Within HSE, a Ge atom (bonded to 2 Si at 2.40 Å and 1 Ge at 2.58 Å; 2.1 Å from the defect's centre; 2.1 Å into the Si0.5Ge0.5 from the interface) at a Ge vacancy (charge 0; 0.7 Å into the Si0.5Ge0.5 from the interface) in a stack of coherently strained Si0.5Ge0.5 on (001) silicon (remark: one small model of the interface; includes a wider rearrangement of the stack; atoms move off their sites) is found to have an IAO atomic charge of germanium in the electronic ground state of -0.06 e.